DFT results

Q: What does r2SCAN+rVV10 give for the reaction 1/2 Br2(g) → Br(surface) on Br-covered Cu(110) at a coverage of 2.8 Br atoms/nm², starting from the clean surface (0.72 nm² surface cell) (remark: this method missed its lab check)?
A: The coverage-averaged reaction energy, 0 → this coverage is -2.38 eV and the interval-averaged reaction energy (coverage from 1.4/nm² to the current coverage) is -2.41 eV.

Task: estimate the LAK on r2SCAN geometries result for a Zn atom (bonded to 4 O; 3.54 Å from the defect) at an O vacancy (charge +2; the missing O was bonded to 3 Ga; nearest metals Ga at 1.7 Å, Ga at 2.1 Å, Ga at 2.7 Å, Ga at 2.7 Å and In at 3.3 Å) in amorphous InGaZnO4 (cooled at 3 K/ps) (remark: such values missed their lab check; a learned potential made the glass; includes a lasting rearrangement of the glass).
Answer: C_Q(⁶⁷Zn) -13.4 MHz

Q: What does optB88-vdW//rev-vdW-DF2 give for the Mo(C₂H₅)/Mo(110) adsorption system (remark: the same calculation in rev-vdW-DF2 missed its lab check)?
A: The formation energy w.r.t. Mo(s) + CH₄(g) + H₂(g) is 1.83 eV.

Q: What does rev-vdW-DF2 on r2SCAN+rVV10 geometries give for one triplet O2 molecule in regular-density glassy SiO₂ (structure created by bond switching) (at the minimum-energy site of one simulation cell, centre 2.81 Å from the closest atom of the guest-free glass, closest contact O···O = 2.87 Å) (remark: not checked against measurements; the glass is a bond-switching model; the search can miss sites where the gas takes an electron or reacts; a structure isn't fully relaxed)?
A: The binding energy of the dissolved species in the host (free gas as zero, negative if bound) is -0.21 eV.

Q: What does optB88-vdW//r2SCAN+rVV10 give for dimethylbis(methylcyclopentadienyl)hafnium adsorbed on a-HfO₂ (6.7 OH/nm²) (1.19 nm² supercell) (remark: not checked against measurements; crowded by its periodic images; one patch of a glass that a learned potential made)?
A: The non-dissociative adsorption energy (negative if bound) is -1.53 eV.

Q: What does ωB97M-V/SMD//B3LYP-D4 give for the Si-O bond-breaking step in wet etching of low-k SiCOH (modeled by the Si(OSiH₃)₂(CH₃)-OSiH₃ cluster) by aqueous H₂F₃⁻ (3 added explicit waters, c(etchant) = 1 mol/L, along the associative path) (remark: this method missed its lab check; the change with temperature is unreliable)?
A: The Gibbs free energy of activation ΔG‡ at 80 °C for the greatest climb from the reactants or any previously reached minimum is 77.8 kJ mol⁻¹ and the decadic logarithm of the Eyring–Polanyi rate per bond in s⁻¹ at 80 °C with etchant at 1 mol dm⁻³ is 1.4.

Task: estimate the r2SCAN meta-GGA result for Fd-3m Ge with [Sn_Ge] = 1.4×10²¹ cm⁻³ (3.12% of lattice sites) (non-SOC calculation, ordered array of neutral impurities, host at its undoped r2SCAN lattice constants, conduction band edge defined at L) (remark: not checked against measurements).
Answer: change in VBM energy due to doping, with the host atom cores as reference 0.039 eV, spectral weight P_Km(k) of the valence band edge state 98 %, Sn contribution to the valence band maximum 4.6 %, conduction-band shift ΔE_c relative to the undoped crystal, aligned at the host cores 0.038 eV, fraction of spectral weight preserved at the conduction band edge 97 % and Sn character of the CBM 2.3 %

Q: What does ωB97M-V//r2SCAN+rVV10 give for the reaction La* + 3 Cl* → La vacancy + LaCl3(g) at a top La atom (originally bonded to 8 Cl) on LaCl3(10-10) (1.96 nm² cell) (remark: not checked against measurements)?
A: The ΔE_des of the etch product is 5.44 eV.

Q: What does HSE06-D3//r2SCAN+rVV10 give for XeF₂ on free-standing monolayer MoS₂ with 1/16 of the top-layer S atoms removed (coverage 0.72 per nm², reacted: split into Xe (unbound), F (on S) and F (on Mo), 2 Xe-F bonds opened) (remark: not checked against measurements; other products may be lower)?
A: The energy of reactive adsorption from the gas phase, negative for exothermic adsorption is -3.36 eV.

Task: estimate the r2SCAN+rVV10//rev-vdW-DF2 result for the reaction Ru(Me-amd)* → Ru(CH3NC(CH2)NCH3)* + H* on Ru(10-11) (Me-amd: N,N'-dimethylacetamidinate) (remark: the same calculation in rev-vdW-DF2 missed its lab check).
Answer: intrinsic activation energy of the surface step, from the adsorbed reactant 0.39 eV

Task: estimate the r2SCAN meta-GGA result for an In atom (bonded to 5 O; to 6 O without the defect; 2.37 Å from the defect) at an O vacancy (charge 0; the missing O was bonded to 4 In; nearest metals In at 1.6 Å, In at 1.8 Å, In at 2.4 Å, In at 2.5 Å and In at 3.7 Å) in In₂O₃ (amorphous) (remark: such values missed their lab check, which had only other elements; a learned potential made the glass).
Answer: ¹¹⁵In quadrupolar coupling constant C_Q 245 MHz and asymmetry parameter η of the electric field gradient tensor 0.29

Task: estimate the ωB97M-V/SMD//B3LYP-D4 result for the aqueous cleavage of the Si-Si bond of Si(SiH3)F2-SiH3 (a cluster model of silicon) by OH⁻ (3 further explicit waters, etchant at 1 mol/L, associative path) (remark: this method missed its lab check; the change with temperature is unreliable).
Answer: Gibbs free energy of activation ΔG‡ at 80 °C for the greatest climb from the reactants or any previously reached minimum 43.6 kJ mol⁻¹ and decadic logarithm of the Eyring–Polanyi rate per bond in s⁻¹ at 80 °C with etchant at 1 mol dm⁻³ 6.4

Task: estimate the a collision-limit estimate on r2SCAN-D4//PBE0-D3(BJ) result for the gas-phase reaction Fe(C4H6)(CO)3 → Fe(CO)3 + butadiene (C4H6: butadiene) (remark: not checked against measurements).
Answer: upper-bound log10 k(p→∞) at 200 °C, with k in s⁻¹ -7.3, upper-bound log10 k(p→∞) at 300 °C, with k in s⁻¹ -2.3 and upper-bound log10 k(p→∞) at 400 °C, with k in s⁻¹ 1.2

Q: What does LAK on r2SCAN geometries give for an In atom (bonded to 6 O; 3.58 Å from the defect) at an O vacancy (charge +2; the missing O was bonded to 4 In; nearest metals In at 2.3 Å, In at 2.4 Å, In at 2.5 Å, In at 2.6 Å and In at 3.6 Å) in amorphous indium gallium zinc oxide with an atomic ratio of In:Ga:Zn = 3:1:1 (remark: such values missed their lab check, which had only other elements; a learned potential made the glass; the sign means little, as η is near 1)?
A: The ¹¹⁵In quadrupolar coupling constant C_Q is -123 MHz.

Q: What does transition-state theory on HSE06-D3(BJ)//r2SCAN+rVV10 give for the reaction [C7H5O2]* + MoO2Cl2 → Cl* + [C7H5O2]MoO2Cl at a full inhibitor layer of benzoic acid (bound by PhCOOH + NH2* → C7H5O2* + NH3; 4.3 per nm²), less one molecule per cell, on amorphous Si₃N₄ surface with 4.3 NH₂ nm⁻² and 4.3 NH nm⁻² (1.16 nm² periodic slab, gas held at 10 Pa) (remark: not checked against measurements; from a constrained structure, not a true saddle; its edge-sharing tetrahedra may be unusually reactive; one patch of a glass that a learned potential made; the slab has a lower form; the true top may be higher; with estimated vibrations)?
A: The log10[k(400 °C)/s⁻¹] for the adsorbed precursor state reacting is 1.7.

Q: What does RPBE + transition-state theory with r2SCAN vibrations give for titanium monosilicide (TiSi) in Pnma (exactly stoichiometric) (remark: the same calculation in r2SCAN missed its lab check on diffusion in compounds; leaves out a mechanism that could be faster; a lower path may exist)?
A: The diffusion activation energy Q in the b direction at 300 °C for net transport of entire formula units (not tracer diffusion) is 4.68 eV, the log10[D_f.u. (cm² s⁻¹)] for net mass transport, not tracer diffusion, at 100 °C, ∥ b is -62.9, the log10[D_f.u. (cm² s⁻¹)] for net mass transport, not tracer diffusion, at 300 °C, ∥ b is -40.8 and the log10[D_f.u. (cm² s⁻¹)] for net mass transport, not tracer diffusion, at 400 °C, ∥ b is -34.7.

Q: What does RPBE give for interfacial N in the Mo(110)/Ta-TaN(0001) coincidence interface (Ta-terminated TaN, WC structure type) (solute coverage 1 atom per 1.05 nm², 15:14 coincidence cell, 0.4° rotation, TaN strained 1.4% and -0.7%) (remark: not checked against measurements; an idealized interface, with no sites tried inside the TaN)?
A: The segregation energy at the most stable site, relative to an interstitial site in bulk Mo (negative = favorable segregation) is -2.15 eV.

Q: What does one-shot HSE06 on r2SCAN+rVV10 orbitals and geometries give for a vacuum-separated ZrO₂ (100) slab containing 10 cation planes and constructed from the tetragonal structure (space group P42/nmc) (indices based on a 3.6 × 3.6 × 5.2 Å unit cell, bare surfaces) (remark: not checked against measurements; it may have no barrier to the lower form; only metastable; the k-mesh can miss a band edge)?
A: The energy from the valence band maximum to the vacuum level (average of both surfaces) is 6.92 eV, the χ (mean of both faces) is 2.15 eV and the calculated VBM–CBM gap (counting any surface states) is 4.77 eV.

Task: estimate the r2SCAN+rVV10//rev-vdW-DF2 result for the decomposition of chemisorbed or physisorbed AlH(CH₃)I to surface-bound Al(CH₃)I and H on Al/Sc-terminated Al₃Sc(111) (remark: the same calculation in rev-vdW-DF2 missed its lab check).
Answer: intrinsic activation energy of the surface step, from the adsorbed reactant 0.02 eV and TS energy vs. gas-phase reactant -2.05 eV

Task: estimate the r2SCAN-D4//ωB97X-D3(BJ) result for the gas-phase ion-pair formation e⁻ + ZrCl(OMe)2 → Zr(OMe)2⁺ + Cl⁻ + e⁻ (remark: not checked against measurements).
Answer: thermodynamic energy threshold E_thr at 0 K 7.60 eV

Q: What does DFT (PBEsol) give for Ge-doped polar orthorhombic (Pca2_1) Hf₀.₅Zr₀.₅O₂ with Ge on 3.12% of the cation sites and uncompensated vacancies on 1.56% of the O sites (zero pressure, one Zr₁₆Hf₁₅GeO₆₃ SQS) (remark: not checked against measurements)?
A: The calculated VBM–CBM gap (counting any defect levels) is 2.67 eV.

Q: What does optB88-vdW//r2SCAN+rVV10 give for MoO2Br2 adsorbed on Co(0001) (clean surface) (0.84 nm² supercell) (remark: not checked against measurements; the adsorbed molecule has a nearly broken bond)?
A: The non-dissociative adsorption energy (negative if bound) is -2.54 eV.

Task: estimate the r2SCAN on HSE06 geometries result for Sn_{Si} in sinoite (disilicon dinitride oxide) (charge -1, spin 1/2, about C1 symmetry, nucleus: N with 2 Si at 1.68 to 1.69 Å and 1 Sn at 2.05 Å, 2.05 Å from the atom with the most spin) (remark: this charge is never the stable one).
Answer: ¹⁴N quadrupole coupling constant e²qQ/h -1.94 MHz and net unpaired spin inside the atomic Voronoi polyhedron 0.049 electrons

Q: What does harmonic transition-state theory on optB88-vdW//rev-vdW-DF2 give for the reaction cyclo[CCCH2CHCCHCH2CH]* → cyclo[CCCH2CHCCCH2CH]* + H* on Ir(111) (remark: the same calculation in rev-vdW-DF2 missed its lab check on barriers)?
A: The 200 °C forward rate constant, log10(k/s⁻¹) is 6.7, the 300 °C forward rate constant, log10(k/s⁻¹) is 7.9, the 400 °C forward rate constant, log10(k/s⁻¹) is 8.7 and the log₁₀(k_−1/s⁻¹), reverse step, per site with θ = 1 for each reacting adsorbate, T = 300 °C is 6.3.

Q: What does transition-state theory on ωB97M(2)//PBE0-D3(BJ) give for the gas-phase reaction SiHMe(OEt)2 → Si(OEt)2 + CH4 (remark: not checked against measurements)?
A: The log10(k∞/s⁻¹) at 200 °C is -27.1, the log10(k∞/s⁻¹) at 300 °C is -20.1 and the log10(k∞/s⁻¹) at 400 °C is -15.1.

Task: estimate the scalar-relativistic r2SCAN result for a free pair of neutral manganese and hafnium atoms (lowest electronic state found, head-on collision, vs. center-of-mass energy) (remark: not checked against measurements).
Answer: minimum interatomic separation R_min in a collision at 300 eV 0.831 Å, minimum interatomic separation R_min in a collision at 1000 eV 0.627 Å and minimum interatomic separation R_min in a collision at 3000 eV 0.4541 Å

Q: What does r2SCAN+rVV10 give for a free-standing HfO₂ slab (parent phase: monoclinic P21/c, orientation: (1̄11), cation layers: 6) (bare, doped with 1 Al for Hf and 1 interstitial H per 44 Å² cell, dopants in the second cation layer) (remark: not checked against measurements)?
A: The Al solution energy with α-Al2O3 and H₂O as reactants and monoclinic HfO₂ as product is 0.849 eV per Al and the change in vacuum-level offset upon doping (face nearer the dopants minus far face) is 0.16 eV.

Q: What does scalar-relativistic ωB97M-V give for a free pair of neutral ruthenium and tin atoms (ΔE = E_pair − ΣE_atom, lowest electronic state identified) (remark: not checked against measurements)?
A: The interaction energy ΔE_int at 0.8 Å is 606.9 eV, the interaction energy ΔE_int at 0.9 Å is 377.7 eV, the interaction energy ΔE_int at 1 Å is 244.0 eV, the interaction energy ΔE_int at 1.1 Å is 159.5 eV, the interaction energy ΔE_int at 1.2 Å is 104.5 eV and the interaction energy ΔE_int at 1.3 Å is 67.99 eV.

Q: What does RPBE give for the FCC Ir (111)/C49 ZrSi₂ (001) heterostructure (listed bottom to top, common cell with 17:4 surface unit cells, peak strain 1.6%, successive crystals' close-packed directions rotated 11°) (remark: the same calculation in r2SCAN missed its lab check; an idealized interface)?
A: The Ir/ZrSi₂ work of adhesion, Ir lower and ZrSi₂ upper is 3.09 J m⁻².

Task: estimate the scalar-relativistic r2SCAN result for an isolated pair of neutral Sc and Se atoms (lowest electronic state found, head-on collision, by centre-of-mass energy) (remark: not checked against measurements).
Answer: minimum interatomic separation R_min in a collision at 1000 eV 0.538 Å and minimum interatomic separation R_min in a collision at 3000 eV 0.3725 Å

Task: estimate the PBE0-D3(BJ)//ωB97X-D3(BJ) result for gaseous B(CF3)3 (name: tris(trifluoromethyl)borane) (remark: not checked against measurements; the ion is at best metastable).
Answer: AIE (cation rearranges) 10.09 eV

Task: estimate the r2SCAN + defect scattering theory result for off-center H on the Si site in vanadium disilicide (VSi₂) in P6₂22 (remark: not checked against measurements; only the initial slope, as a whole at.% may add far less; another form has nearly the same energy).
Answer: average residual resistivity per at.% over crystal directions, dilute limit 42.3 μΩ cm per at.%, dρ_0,a/dc (c → 0) 49.3 μΩ cm per at.% and dilute-limit defect resistivity per at.% for current along c 28.3 μΩ cm per at.%